First-principles data

| compound | symmetry | case | theory | remark | net magnetic moment [μB per atom] |
|---|---|---|---|---|---|
| GaFe$_5$V$_4$(110) surface | P4/mmm, #123 | slab thickness = 6.0 Å | r2SCAN | doubtful | 0.32 |